DFT results

PBEsol run on L12 Co3V finished: energy of formation = -0.2 eV/atom
r2SCAN run on monoclinic Cd3Mg3S2Te4 in #8 finished: volume = 30 Å³/atom
PET-MAD-S 1.6 (machine-learned potential) run on orthorhombic AgPSe in #62 finished: volume = 23 Å³/atom
MACE-MPA-0 (machine-learned potential) run on orthorhombic LaNbO4 (lanthanum niobate) in #36 finished: energy of formation = -3.2 eV/atom
r2SCAN run on orthorhombic CoPtRhW in #40, superlattice with a 1 + 1 repeat finished: energy of formation = -0.2 eV/atom
PET-OMAD-S (machine-learned potential) run on Y3ZrIr2Rh2 in P4/mmm, 4 + 4 superlattice finished: energy of formation = -0.8 eV/atom
SevenNet-l3i5 (machine-learned potential) run on orthorhombic B2IrRhSr in #22, superlattice with a 1 + 1 repeat finished: elastic Debye temperature = 270.6 K
TPSS run on orthorhombic GaLaTe2 in #31 finished: median energy of the optical transitions = 3.043 eV